{"formula": "rhombohedral (R3m) InGaZnO4 in which 4% of the In is replaced by Ti ([Ti] = 4.9×10²⁰ cm⁻³)", "case": "Ga/Zn layer-ordered crystal, periodic neutral dopants, pristine r2SCAN cell, no SOC", "xc": "TASK on r²SCAN geometries", "remark": "not checked against measurements; dopant states pin the Fermi level, so the carrier count is an estimate", "mean energy of the third-lowest Ti d level in the conduction band (above the valence band edge) [eV]": 5.50, "bottom of the third-lowest Ti d level in the conduction band (above the valence band edge) [eV]": 5.33, "top of the third-lowest Ti d level in the conduction band (above the valence band edge) [eV]": 5.66, "filling of the third-lowest Ti d level in the conduction band [%]": 0.0, "share on Ti of the third-lowest Ti d level in the conduction band [%]": 47}